Formula  Functional  Remark  Log10 of the compensating charge per cm³
Si:In (N_In = 10^16 cm⁻³, T_growth = 1200 °C)  HSE (25% exact exchange in Si, 33% in Ge) defect energies with mass action  an upper limit  12
AlP, doped with 10^16.4 cm⁻³ Cd, grown at 550 °C with anion share 0.8 and 10^−3.5 bar of hydrogen, annealed at 350 °C  Ours   (r²SCAN)  an upper limit  12
synthetic diamond (C) grown at 1300 °C and containing boron impurities at 10^19 per cm³  Ours   (r²SCAN)  an upper limit  12
4H-SiC with aluminum doping of 10^17.2 cm⁻³ for a growth temperature of 1200 °C and an anion share of 1  VASP (PBEsol with hybrid band edges)  an upper limit  12
WSe₂ grown at 1100 °C (anion share 0.6) with Ta at a doping level of 10^19.4 cm⁻³  VASP (PBEsol with hybrid band edges)  an upper limit  12
MoSe₂ grown at 1100 °C (anion share 0.55) with Ta at a doping level of 10^20.7 cm⁻³  VASP (PBEsol with hybrid band edges)  an upper limit  12
Ge:Ga (N_Ga = 10^19.1 cm⁻³, T_growth = 900 °C)  VASP (PBEsol with hybrid band edges)  an upper limit  12
GaAs grown at 550 °C with anion share 0.3, incorporating 50% GaSb and 10^17.5 zinc atoms per cm³  HSE (33% exact exchange) defect energies with PBEsol corrections in mass action  an upper limit  12